When Mo in solid solution in TiAl3 (I4/mmm) (chemical-potential range limited by precipitation of the pure elements or by vacancies forming spontaneously, without other compounds as competing phases) is calculated with optB86b-vdW on r²SCAN geometries (remark: the same calculation in r2SCAN missed its lab check; this route is in doubt), the Ti-rich equilibrium activation enthalpy of diffusion via V_Al, with its most stable site as the zero of energy is 2.94 eV and the equilibrium activation energy for diffusion by the Al vacancy mechanism, relative to its most stable site (Al-rich limit) is 5.62 eV.
We ran PBEsol ΔSCF on r²SCAN+rVV10 geometries on a C atom (in C2H6Al; bonded to 3 H and Al) of reacted AlHMe2 (split into C2H6Al (on Rh) and H (on Rh)) on bare Rh(111) slab (adsorption density 1.01 nm⁻²) (remark: not checked against measurements; other products may be lower) and found that its core-level C 1s binding-energy shift (relative to C bonded to 3 H and Al in gaseous AlHMe2, after adding the adsorbate-free surface's work function) is -1.13 eV.
When a Ga atom (bonded to 4 O; 3.33 Å from the defect) at interstitial H (charge -1; as a hydroxyl; nearest metals Ga at 2.3 Å, Ga at 2.4 Å, Ga at 2.4 Å, Ga at 2.9 Å and Ga at 3.0 Å) in amorphous ternary oxide containing gallium and zinc in a mole ratio of 5 to 1 is calculated with HSE06 on r²SCAN geometries (remark: such values missed their lab check; a learned potential made the glass; metals trap two of the electrons, and in HSE06 such forms are almost never as stable as charge +1), the ⁷¹Ga quadrupolar coupling constant C_Q is 18.1 MHz.
We ran r²SCAN on an In atom (with a share of the trapped electrons; neighbours O at 2.10, 2.20, 2.23 and 2.45 Å; nearest metal In at 2.93 Å; 1.74 Å from the defect) at an O vacancy holding one H (charge -1; as H on metal; the missing O was bonded to 3 In; nearest metals In at 1.7 Å, In at 1.9 Å, In at 2.4 Å, Ga at 3.4 Å and In at 3.4 Å) in amorphous ternary oxide containing indium and gallium in a mole ratio of 1 to 1 (remark: a learned potential made the glass; metals trap two of the electrons, and in HSE06 such forms are almost never as stable as charge +1) and found that its increase in s-electron count within the atomic sphere relative to the same atom without the defect is 0.09.